Computed values

r²SCAN predicts that ZnSnSbP [Cc] has a volume of 26.7 Å³/atom. the study of doping limits (r2SCAN+rVV10, against HSE06's band edges) gives ZnAlSbTe [P3m1] a p-type doping limit above the valence-band top of 0.22 eV and a n-type doping limit below the conduction-band bottom of 0.91 eV. GGA-PBEsol predicts that a (311)-oriented C15 CaPt2 surface [Fd-3m] has a surface energy of 1.51 J/m2. r2SCAN, harmonic predicts that Sc4InN3 [P63/mmc] has a lowest optical phonon at Γ (negative if imaginary) by r2SCAN of 53 cm⁻¹, a highest phonon at Γ without the LO shift by r2SCAN of 586 cm⁻¹, a lowest phonon among the waves that double the cell (negative if imaginary) by r2SCAN of 28 cm⁻¹, a most imaginary phonon (negative, or 0 if there is none) by r2SCAN of 0 cm⁻¹, a top of the phonon spectrum by r2SCAN of 591 cm⁻¹ and a mean phonon frequency by r2SCAN of 324 cm⁻¹. r2SCAN+rVV10 gives Li2MnZr6Cl15 [I4/mmm] a density of 3.49 g/cm³, an energy above competing phases of 6 meV/atom and a cohesive energy of 4.58 eV/atom. r²SCAN gives a (111)-oriented CuPd5Se8 surface [F-43m] an adsorption energy of H by r2SCAN of -0.23 eV, an adsorption energy of OOH by r2SCAN of 3.805 eV and an adsorption energy of H less that of OOH by r2SCAN of -4.04 eV. HSE gives Ba16Zr3Ti12WO48 [R3m] a calculated band gap of 0.12 eV. r²SCAN gives a (110)-oriented Zr6Ru7Ga16 surface [Fm-3m] a surface energy of 1.52 J/m2. r2SCAN+rVV10 gives Ba2Ta2O7 [Cmcm] a shear modulus of 70 GPa and a Young's modulus of 174 GPa. r²SCAN gives Bi2Al4O9 [Pbam] a static permittivity of 12.7. r2SCAN+U predicts that Sr8Y3Cu8FeNb4O32 [Imm2] has a volume of 12.3 Å³/atom. r²SCAN predicts that a (40-1)-oriented Sc3AgN surface [C2/c] has a work function of 3.04 eV.